Calculated properties

DFT-r2SCAN predicts that La₄Si₃ (I-43d, #220) has a bulk modulus of 52 GPa.

r²SCAN+U predicts that CrIrSbO₆ (P4₂nm, #102) has a bulk modulus of 241 GPa.

DFT-r2SCAN gives Sr2Cu4SnAs3 (P-4m2) a bulk modulus of 78 GPa.

DFT-r2SCAN predicts that ScZrCo₂ (P4/mmm, #123) has a bulk modulus of 121 GPa.

DFT-r2SCAN gives CaPdGa₄ (Cmcm, #63) a bulk modulus of 75 GPa.

r²SCAN+U predicts that Fe2(SeO4)3 (P21/c) has a bulk modulus of 52 GPa.

r²SCAN+U predicts that CaMn₃(P₂O₇)₂ (P2₁/c, #14) has a bulk modulus of 91 GPa.

DFT-r2SCAN gives CaMg₂Ag₂ (I4/mmm, #139) a bulk modulus of 48 GPa.